| compound | space group | theory | remark | calculated E<sub>g</sub> [eV] |
|---|---|---|---|---|
| barylite-2O BaBe<sub>2</sub>Si<sub>2</sub>O<sub>7</sub> | - | HSE06 | - | 7.6 |
| TiMnRhSi | F-43m | HSE06 | - | 1.4 |
| hexagonal Am<sub>4</sub>OBr<sub>6</sub> | P6<sub>3</sub>mc, hexagonal | HSE06 | - | 1.8 |
| orthorhombic RbBi<sub>3</sub>S<sub>5</sub> | Pnma, orthorhombic | HSE06 | - | 2.0 |
| monoclinic LaRhBi<sub>2</sub> | C2/c, monoclinic | HSE06 | - | 0.0 |
| triclinic InCr(BF<sub>4</sub>)F<sub>2</sub> | P1, triclinic | GW (G0W0@r2SCAN) | - | 5.0 |
| langbeinite-type Ba<sub>2</sub>Zr<sub>2</sub>Si<sub>3</sub>O<sub>12</sub> | - | HSE06 | - | 6.1 |
| rhombohedral K<sub>2</sub>LiGa<sub>3</sub>F<sub>12</sub> | R-3m, rhombohedral | HSE06 | - | 7.8 |
| orthorhombic DyErSe<sub>2</sub>Br<sub>2</sub> | Pmm2, orthorhombic | HSE06 | 4f levels left out | 3.2 |
| CaPd4In2Sn | R-3m | HSE06 | - | 0.0 |
| BaSr2PbF8 | I4/mmm | r2SCAN | - | 5.8 |
| rhombohedral Cs<sub>2</sub>Pb(SO<sub>4</sub>)<sub>2</sub> | R-3m, rhombohedral | HSE06 | - | 5.9 |